Formula  Symmetry  Theory  Remark  ΔE_mix vs. Ccce AuSn4 and Ccce AgSn4 [meV/atom]
AgAuSn8  C222, no. 21  DFT-LDA  doubtful: it includes the strain energy of another functional's geometry  -0.597